Q: What does r2SCAN meta-GGA give for V3PtBe8 in P3m1?
A: The mean interband ε2 from 800 to 2500 nm is 38.

Q: What does r2SCAN meta-GGA give for ScZr4Ru in C2/m?
A: The mean interband ε2 from 800 to 2500 nm is 42.

Task: estimate the r2SCAN meta-GGA result for Sr2Au6ZnAl in C2/m.
Answer: mean interband ε2 from 800 to 2500 nm 38

Task: estimate the r2SCAN meta-GGA result for Ba2PtGe (barium platinum germanide) in Amm2, orthorhombic.
Answer: mean interband ε2 from 800 to 2500 nm 16